Simulation summary

According to r²SCAN+rVV10, AgKGe2H6 (#6) has a hole effective mass (harmonic mean over directions) of 0.678 mₑ.

According to DFT-PBEsol, GaPt4Y4 (#12) has a Debye temperature from elastic wave velocities of 199.2 K.

According to DFT-r2SCAN, Sn3Nb5C (#193) (at the lattice parameters of Nb5Al3C) has a density of states within about 0.4 eV of the Fermi energy of 0.536 states/eV per atom.

At the DFT-HSE06 level, IrLa2Ba (#166) ((0001) in-plane biaxial strain of +1%, no out-of-plane cell relaxation) shows a density of states within about 0.2 eV of the Fermi energy of 0.761 states/eV per atom, an average electron speed at the Fermi level of 3.529 10⁵ m/s, an E_strained − E_unstrained of 1.801 meV/atom and a half-trace of the in-plane stress tensor (compression negative) of 0.695 GPa.